When B7ClCu3O13 (F-43c) is calculated with r²SCAN+U, the minimum boron–oxygen bond distance d_min is 1.42 Å, the minimum copper–oxygen bond distance d_min is 1.99 Å and the minimum copper–chlorine bond distance d_min is 2.98 Å. When AsBiSc4Te2 (P2/m) is calculated with r2SCAN, the number of electrons in occupied 5p states per Te atom is 4.7 and the occupied Te 5p band centre relative to E_F is -4.13 eV. When C14H10F2N2O2 (P21/c) is calculated with r²SCAN+rVV10, the mean Bader basin volume V_Bader of C is 9.9 Å³, the mean Bader basin volume V_Bader of H is 5.5 Å³, the mean Bader basin volume V_Bader of O is 16.9 Å³, the mean Bader basin volume V_Bader of N is 11.7 Å³ and the mean Bader basin volume V_Bader of F is 15.6 Å³. We ran r²SCAN+rVV10 on Rb10O3Br4 (I4/mmm) and found that its average Rb Bader charge is 0.80 e, its average O Bader charge is -1.52 e and its average Br Bader charge is -0.85 e. When CuMg3Pd2 (Cmmm) is calculated with r2SCAN, the second-order elastic constant C44 is 59.7 GPa, the second-order elastic constant C55 is 60.2 GPa and the second-order elastic constant C66 is 8.8 GPa. We ran r²SCAN+rVV10 on BaCaZn (P4/nmm) and found that its spectral width of the indefinite-permittivity range is 0.00 eV and its average imaginary part of the interband relative permittivity (800–2500 nm) is 30. We ran r2SCAN on Sc3AgAl3Si2 (P-62m) and found that its mean Bader basin volume V_Bader of Sc is 11.7 Å³, its mean Bader basin volume V_Bader of Ag is 29.0 Å³, its mean Bader basin volume V_Bader of Al is 11.4 Å³ and its mean Bader basin volume V_Bader of Si is 29.5 Å³. When K4Np3S8Y (R-3m) is calculated with HSE06, the calculated band gap is 1.4 eV.